DFT results

Compound; Symmetry; System; Functional; Remark; Result
vertically stacked bilayer of SnSSe over GaSe (SnSSe ordered S-Sn-Se from below) in AbbA BaC stacking; -; sites labeled bottom to top, uppercase for anions and lowercase for cations, strained to the same lattice parameter; rev-vdW-DF2; not checked against measurements; "electrostatic potential of the top vacuum region relative to the bottom one 170.2 mV; rigid-layer shear mode frequency 14.9 1/cm; rigid-layer breathing mode frequency 28.0 1/cm"
diamond cubic Si; Fd-3m; Ag on Si's site next to interstitial H, charge 0, spin 1, about C3v symmetry, nucleus: H with 1 Si at 1.49 Å and 1 Ag at 1.96 Å, part of the defect, 3.16 Å from the atom with the most spin; r2SCAN on HSE06 geometries; not fully relaxed; "A_iso(¹H) 1.01 MHz; electron–nuclear dipolar coupling A_dip of ¹H (A∥ = A_iso + 2A_dip) 0.64 MHz; net unpaired spin inside the atomic Voronoi polyhedron 0.037 electrons"